First-principles data

O vacancy with 2 added H atoms near the monoclinic HfO2(001)/amorphous SiO2 interface, 0.7 Å into the monoclinic HfO2 from interface 1; HISS (remark: one site in one model; the passivant doesn't stay bonded at the defect; a nearby site is lower; a lower state of another sort isn't counted; its depth differs with its charge; the same calculation in HSE06 missed its lab check); transition level above valence band of monoclinic HfO2 (+4/+2) 2.79 eV
wurtzite AlN [P63mc], Ga on Al's site next to Hf on Al's site, charge 0, spin 1/2, about C1 symmetry, nucleus: Al with 4 N at 1.90 to 1.92 Å, 2.97 Å from the atom with the most spin; HSE06 hybrid DFT; quadrupole coupling eQVzz/h of ²⁷Al -1.79 MHz; field-gradient asymmetry η 0.71; net spin on the atom (in its Voronoi cell) 0.126 electrons; net s spin on the atom (in its PAW sphere) 0.001 electrons; net p spin on the atom (in its PAW sphere) 0.015 electrons; net d spin on the atom (in its PAW sphere) 0.014 electrons
otherwise H-terminated Si(110), reaction C2H4(g) → C2H4* (addition to dangling bonds; one C atom bonds to each site) at two top atoms that face each other across a trough (bare Ge and bare Ge), 1.25 nm² cell; r²SCAN+rVV10 (remark: not checked against measurements); adsorption energy before reaction (negative if bound) -0.43 eV; reaction energy (from the separated reactants to the product) -2.25 eV
an O vacancy with added H near the interface of HfO2 on Ge(001), 0.4 Å into the amorphous HfO2 from interface 1, the upper (001) face of Ge against HfO2; TASK (remark: one site in one model; a metastable level in HSE06; the passivant doesn't stay bonded at the defect; includes a wider rearrangement of the stack; the same calculation in HSE06 missed its lab check); transition level above valence band of Ge (+2/+1) 0.11 eV; transition level above valence band of Ge (0/-1) 0.29 eV
P-4m2 GaAlAs2 with 3.4×10²⁰ Cd atoms/cm³ occupying 3.12% of the Ga positions, ordered alloy, periodic array of neutral dopants, at the undoped r2SCAN lattice, no spin-orbit coupling; r2SCAN meta-GGA (remark: the same calculation in HSE06 missed its lab check); calculated change in the band gap (undoped host with as many holes in jellium) 0.007 eV; rise of the absorption edge (undoped host with as many holes in jellium) 0.173 eV; optical effective mass (undoped host with as many holes in jellium) 0.469 m_e; unscreened plasma energy (undoped host with as many holes in jellium) 1.00 eV
HBr on bare silicon(111), (2×2) with adatoms and rest atoms, coverage 0.65 per nm², intact; RPBE-D3//r²SCAN+rVV10 (remark: the same calculation in r2SCAN+rVV10 missed its lab check; at best metastable, as a reacted form is lower in r2SCAN+rVV10); adsorption energy (negative if bound) -0.38 eV
H2O2* dissociation to 2 OH* on Mo(110) pre-covered with 8.9 Cl atoms/nm², 1.12 nm² cell; RPBE//rev-vdW-DF2 (remark: the barrier may be too high, as the path starts above the reactants' lowest state; the layer rearranges into a higher form than its reference, and a lower one may exist; the saddle is mainly another motion than the bond's breaking); energy of the transition state relative to the gas-phase reactant 1.47 eV
a-InGaZnO (In:Ga:Zn = 5:1:3), O atom (bonded to 4 In; to 3 In without the defect; 3.60 Å from the defect) at interstitial H (charge +1; as a hydroxyl; nearest metals In at 2.6 Å, In at 2.6 Å, In at 2.7 Å, In at 2.7 Å and In at 2.8 Å); HSE06 on r²SCAN geometries (remark: such values missed their lab check; a learned potential made the glass); quadrupole coupling C_Q of ¹⁷O 2.92 MHz
Ir(Me-amd)(CO)2 + NH2 → Ir(CH3NC(CH2)NCH3)(CO)2 + NH3 in the gas phase, Me-amd: N,N'-dimethylacetamidinate; transition-state theory with Eckart tunneling on ωB97M-V//ωB97X-D3(BJ) (remark: not checked against measurements); log10 of the rate constant in cm³ molecule⁻¹ s⁻¹ (100 °C, high-pressure limit) -16.9; log10 of the rate constant in cm³ molecule⁻¹ s⁻¹ (200 °C, high-pressure limit) -16.3; log10 of the rate constant in cm³ molecule⁻¹ s⁻¹ (300 °C, high-pressure limit) -15.8; log10 of the rate constant in cm³ molecule⁻¹ s⁻¹ (400 °C, high-pressure limit) -15.4
Zn4SeS3 [P-43m], Sn on the S site, an ordered alloy; DD-RSH-CAM; zero phonon line (electron capture at charge +1) 1.94 eV; relaxation energy (electron capture at charge +1) 0.59 eV; mean phonon energy (electron capture at charge +1) 21 meV; lower bound on the Huang Rhys factor (electron capture at charge +1) 28.1; classical barrier to nonradiative capture (electron capture at charge +1) 0.78 eV; emission peak if radiative (electron capture at charge +1) 1.35 eV
dissociation of adsorbed CH2CH into adsorbed CH2 and CH on the Al-terminated Ni2Al3(10-11) surface; optB88-vdW//rev-vdW-DF2 (remark: the same calculation in rev-vdW-DF2 missed its lab check); activation barrier from the adsorbed reactant 1.09 eV
zinc-blende BN, B vacancy defect paired with H at an interstitial site, charge -1, spin 1/2, about Cs symmetry, nucleus: N with 4 B at 1.56 to 1.58 Å, 2.43 Å from the atom with the most spin, mean of 2 alike; r²SCAN on HSE06 geometries; quadrupole coupling eQVzz/h of ¹⁴N 0.18 MHz; net spin on the atom (in its Voronoi cell) 0.044 electrons
H2O2 on bare La2O3(0001) in its hexagonal polymorph, coverage 0.83 per nm², intact; r²SCAN+rVV10 (remark: at best metastable, as a reacted form is lower in r2SCAN+rVV10); shortest bond from adsorbate O to surface La 2.71 Å; shortest bond from adsorbate H to surface La 2.58 Å; shortest hydrogen bond (O-H···O, from the adsorbate's H to the acceptor) 1.56 Å; largest change in O-H bond length on adsorption 0.057 Å; largest change in O-O bond length on adsorption 0.012 Å
bixbyite In2O3 [Ia-3], Mo on the In site paired with N on the O site, charge +1, spin 1/2, on the In site with 6 O at a mean 2.19 Å, about C1 symmetry, nucleus: In with 6 O at 2.17 to 2.25 Å, 3.44 Å from the atom with the most spin; DD-PBE0 on HSE06 geometries (remark: the isotropic part lacks core polarization); isotropic ¹¹⁵In hyperfine coupling a 47.5 MHz; axial ¹¹⁵In hyperfine coupling b (A∥ = a + 2b) 1.00 MHz
cation–anion codoped Pca2₁ ZrO2 (La on 3.12% of cation sites, H on 1.56% of anion sites), stress-free, one quasi-random Zr31LaO63H cell; GGA-PBEsol (remark: not checked against measurements); lattice constant a 5.267 Å; lattice constant b 5.067 Å; lattice constant c 5.089 Å
a-In-Zn-O (cation ratio In:Zn = 1:5), Zn atom (neighbours O at 1.91, 1.93 and 1.98 Å; H at 1.80 Å; nearest metal Zn at 2.75 Å; 1.8 Å from the defect) at an O vacancy holding two H (charge +2; as one H on metal and a hydroxyl; the missing O was bonded to 4 Zn; nearest metals Zn at 1.7 Å, Zn at 2.0 Å, Zn at 2.2 Å, Zn at 2.6 Å and In at 3.1 Å); r2SCAN meta-GGA (remark: such values missed their lab check; a learned potential made the glass; includes a lasting rearrangement of the glass); quadrupole coupling C_Q of ⁶⁷Zn 22.6 MHz; field-gradient asymmetry η 0.17